DFT results

compound; space group; system; theory; remark; rigid ΔW_sep per Zr atom (doped minus pure crystal) [eV]; maximum traction under rigid separation (estimated at the r2SCAN peak-traction opening) [GPa]; relative change in maximum cleavage stress with respect to the pristine crystal, estimated at the separation where the r²SCAN traction peaks [%]
tetragonal molybdenum disilicide; I4/mmm, no. 139; brittle cleavage along a (001) sheet of Zr solutes occupying Mo lattice sites, C11b-type structure, Zr coverage 2.44 nm⁻² (1 per 4 in-plane primitive cells), neutral supercell, cut across a 1.33 Å interplanar gap, both faces Si-terminated; r2SCAN+rVV10 on r2SCAN geometries; not checked against measurements; -0.81; 34.4; -5.4